Simulation summary

With HSE06, we obtain for B on the Si site (BSi) in Si–N glass (42.9 at.% Si and 57.1 at.% N) (mean across sites) (remark: this method missed its lab check in oxides; a learned potential made the glass; only 3 of 6 sites gave a value) a vertical level position in the gap measured from E_V, charge change 0 to -1 of 1.92 eV and a vertical defect level below E_c, charge state 0 to -1 of 2.34 eV.
Calculations on a Cu interstitial (Cuᵢ) in O₀.₆₆₆₇Ge₀.₃₃₃₃ glass (mean across sites) with HSE06 (remark: this method missed its lab check; a learned potential made the glass) yield a vertical level position in the gap measured from E_V, charge change +2 to +1 of 2.78 eV, a vertical defect level below E_c, charge state +2 to +1 of 2.45 eV, a vertical level position in the gap measured from E_V, charge change 0 to +1 of 1.12 eV, a vertical defect level below E_c, charge state 0 to +1 of 4.12 eV, a vertical level position in the gap measured from E_V, charge change 0 to -1 of 5.34 eV and a vertical defect level below E_c, charge state 0 to -1 of -0.10 eV.
With HSE06, we obtain for a N interstitial (Nᵢ) in O₀.₆₂₅Al₀.₂₅Hf₀.₁₂₅ glass (mean across sites) (remark: this method missed its lab check; a learned potential made the glass) a vertical level position in the gap measured from E_V, charge change +1 to 0 of 3.85 eV, a vertical defect level below E_c, charge state +1 to 0 of 1.92 eV, a vertical level position in the gap measured from E_V, charge change 0 to +1 of 0.09 eV, a vertical defect level below E_c, charge state 0 to +1 of 5.65 eV, a vertical level position in the gap measured from E_V, charge change 0 to -1 of 4.40 eV and a vertical defect level below E_c, charge state 0 to -1 of 1.33 eV.
With HSE06, we obtain for Re on the Si site (ReSi) in Si₀.₄N₀.₄O₀.₂ glass (mean across sites) (remark: this method missed its lab check in oxides; a learned potential made the glass; only 3 of 6 sites gave a value) a vertical level position in the gap measured from E_V, charge change +2 to +1 of 1.09 eV and a vertical defect level below E_c, charge state +2 to +1 of 3.73 eV.
With HSE06, we obtain for an O monovacancy (VO) in O₀.₆La₀.₄ glass (mean across sites) (remark: this method missed its lab check; a learned potential made the glass) a vertical level position in the gap measured from E_V, charge change +1 to +2 of 2.63 eV, a vertical defect level below E_c, charge state +1 to +2 of 2.13 eV, a vertical level position in the gap measured from E_V, charge change +1 to 0 of 4.60 eV, a vertical defect level below E_c, charge state +1 to 0 of 0.18 eV, a vertical level position in the gap measured from E_V, charge change 0 to +1 of 3.36 eV and a vertical defect level below E_c, charge state 0 to +1 of 1.40 eV.
Calculations on Se on the Si site (SeSi) in O₀.₄₅₄₅Hf₀.₁₈₁₈Si₀.₁₈₁₈N₀.₁₈₁₈ glass (mean across sites) with HSE06 (remark: this method missed its lab check in oxides; a learned potential made the glass; only 1 of 6 sites gave a value) yield a vertical level position in the gap measured from E_V, charge change +2 to +1 of 3.37 eV, a vertical defect level below E_c, charge state +2 to +1 of 0.81 eV, a vertical level position in the gap measured from E_V, charge change +1 to 0 of 2.21 eV and a vertical defect level below E_c, charge state +1 to 0 of 1.96 eV.
Calculations on P on the O site (PO) in O₀.₇₁₄₃Ta₀.₂₈₅₇ glass (mean across sites) with HSE06 (remark: this method missed its lab check; a learned potential made the glass) yield a vertical level position in the gap measured from E_V, charge change 0 to +1 of 1.72 eV, a vertical defect level below E_c, charge state 0 to +1 of 3.16 eV, a vertical level position in the gap measured from E_V, charge change 0 to -1 of 4.25 eV, a vertical defect level below E_c, charge state 0 to -1 of 0.64 eV, a vertical level position in the gap measured from E_V, charge change -1 to 0 of 2.17 eV and a vertical defect level below E_c, charge state -1 to 0 of 2.72 eV.
With HSE06, we obtain for Co on the Al site (CoAl) in O₀.₆La₀.₂Al₀.₂ glass (mean across sites) (remark: this method missed its lab check; a learned potential made the glass; only 2 of 6 sites gave a value) a vertical level position in the gap measured from E_V, charge change -1 to -2 of 5.85 eV and a vertical defect level below E_c, charge state -1 to -2 of -0.57 eV.
With HSE06, we obtain for Ba on the Hf site (BaHf) in O₀.₆₆₆₇Hf₀.₁₆₆₇Si₀.₁₆₆₇ glass (mean across sites) (remark: this method missed its lab check; a learned potential made the glass) a vertical level position in the gap measured from E_V, charge change -1 to -2 of 3.58 eV and a vertical defect level below E_c, charge state -1 to -2 of 2.36 eV.
Calculations on interstitial Ag in amorphous Y2O3 (mean over sites) with HSE06 (remark: this method missed its lab check; a learned potential made the glass) yield a vertical level position in the gap measured from E_V, charge change 0 to -1 of 4.52 eV, a vertical defect level below E_c, charge state 0 to -1 of 0.63 eV, a vertical level position in the gap measured from E_V, charge change -1 to 0 of 2.49 eV and a vertical defect level below E_c, charge state -1 to 0 of 2.67 eV.
With HSE06, we obtain for C on the O site (CO) in O₀.₅₇₁₄In₀.₁₄₂₉Ga₀.₁₄₂₉Zn₀.₁₄₂₉ glass (mean across sites) (remark: this method missed its lab check; a learned potential made the glass; only 1 of 6 sites gave a value) a vertical level position in the gap measured from E_V, charge change +1 to 0 of 3.27 eV and a vertical defect level below E_c, charge state +1 to 0 of -0.48 eV.
With HSE06, we obtain for interstitial N in amorphous Al2O3 (mean over sites) (remark: this method missed its lab check; a learned potential made the glass; only 1 of 6 sites gave a value) a vertical level position in the gap measured from E_V, charge change 0 to +1 of -0.04 eV and a vertical defect level below E_c, charge state 0 to +1 of 5.35 eV.
With HSE06, we obtain for interstitial O in amorphous HfO2 (mean over sites) (remark: this method missed its lab check; a learned potential made the glass; only 1 of 6 sites gave a value) a vertical level position in the gap measured from E_V, charge change 0 to +1 of -0.09 eV, a vertical defect level below E_c, charge state 0 to +1 of 5.70 eV, a vertical level position in the gap measured from E_V, charge change 0 to -1 of 5.41 eV and a vertical defect level below E_c, charge state 0 to -1 of 0.02 eV.
With HSE06, we obtain for Zn on the Ti site (ZnTi) in O₀.₆₆₆₇Ti₀.₃₃₃₃ glass (mean across sites) (remark: this method missed its lab check; a learned potential made the glass) a vertical level position in the gap measured from E_V, charge change -1 to -2 of 3.03 eV, a vertical defect level below E_c, charge state -1 to -2 of 1.22 eV, a vertical level position in the gap measured from E_V, charge change -2 to -1 of 0.18 eV and a vertical defect level below E_c, charge state -2 to -1 of 4.07 eV.
With HSE06, we obtain for P on Si's site in amorphous SiO2 (mean over sites) (remark: this method missed its lab check; a learned potential made the glass; HSE06 spreads holes too much in silica; often inside a band) a vertical level position in the gap measured from E_V, charge change 0 to -1 of 7.52 eV and a vertical defect level below E_c, charge state 0 to -1 of -0.03 eV.
With HSE06, we obtain for an O monovacancy (VO) in O₀.₇₁₄₃Nb₀.₂₈₅₇ glass (mean across sites) (remark: this method missed its lab check; a learned potential made the glass) a vertical level position in the gap measured from E_V, charge change +1 to +2 of 2.69 eV and a vertical defect level below E_c, charge state +1 to +2 of 1.62 eV.
With HSE06, we obtain for O vacancy in amorphous ZnSnO3 (mean over sites) (remark: this method missed its lab check; a learned potential made the glass; only 2 of 6 sites gave a value) a vertical level position in the gap measured from E_V, charge change -2 to -1 of 1.96 eV and a vertical defect level below E_c, charge state -2 to -1 of 0.57 eV.
Calculations on interstitial N in amorphous AlN (mean over sites) with HSE06 (remark: this method missed its lab check in oxides; a learned potential made the glass; only 3 of 6 sites gave a value) yield a vertical level position in the gap measured from E_V, charge change -2 to -1 of 0.59 eV and a vertical defect level below E_c, charge state -2 to -1 of 2.93 eV.
With HSE06, we obtain for Os on the Si site (OsSi) in O₀.₄₅₄₅Si₀.₃₆₃₆N₀.₁₈₁₈ glass (mean across sites) (remark: this method missed its lab check in oxides; a learned potential made the glass; HSE06 spreads holes too much in silica; often inside a band) a vertical level position in the gap measured from E_V, charge change +1 to +2 of -1.06 eV, a vertical defect level below E_c, charge state +1 to +2 of 6.65 eV, a vertical level position in the gap measured from E_V, charge change -1 to -2 of 5.83 eV and a vertical defect level below E_c, charge state -1 to -2 of -0.37 eV.
Calculations on an O monovacancy (VO) in Al₀.₄₂₈₆O₀.₄₂₈₆N₀.₁₄₂₉ glass (mean across sites) with HSE06 (remark: this method missed its lab check in oxides; a learned potential made the glass) yield a vertical level position in the gap measured from E_V, charge change -1 to 0 of 3.12 eV, a vertical defect level below E_c, charge state -1 to 0 of 1.46 eV, a vertical level position in the gap measured from E_V, charge change -2 to -1 of 3.31 eV and a vertical defect level below E_c, charge state -2 to -1 of 1.27 eV.
Calculations on a Sr monovacancy (VSr) in O₀.₆Sr₀.₂Ti₀.₂ glass (mean across sites) with HSE06 (remark: this method missed its lab check; a learned potential made the glass; only 2 of 6 sites gave a value) yield a vertical level position in the gap measured from E_V, charge change -2 to -1 of 0.19 eV and a vertical defect level below E_c, charge state -2 to -1 of 4.61 eV.
With HSE06, we obtain for a Na interstitial (Naᵢ) in O₀.₆₃₆₄Zr₀.₁₈₁₈Al₀.₁₈₁₈ glass (mean across sites) (remark: this method missed its lab check; a learned potential made the glass; only 1 of 6 sites gave a value) a vertical level position in the gap measured from E_V, charge change 0 to +1 of 3.16 eV and a vertical defect level below E_c, charge state 0 to +1 of 1.82 eV.
With HSE06, we obtain for a Cu interstitial (Cuᵢ) in O₀.₆₆₆₇Sn₀.₃₃₃₃ glass (mean across sites) (remark: this method missed its lab check; a learned potential made the glass; often inside a band) a vertical level position in the gap measured from E_V, charge change +2 to +3 of -0.56 eV and a vertical defect level below E_c, charge state +2 to +3 of 2.86 eV.
With HSE06, we obtain for W on the Zr site (WZr) in O₀.₆₆₆₇Zr₀.₁₆₆₇Si₀.₁₆₆₇ glass (mean across sites) (remark: this method missed its lab check; a learned potential made the glass; only 3 of 6 sites gave a value) a vertical level position in the gap measured from E_V, charge change 0 to -1 of 5.67 eV and a vertical defect level below E_c, charge state 0 to -1 of -0.09 eV.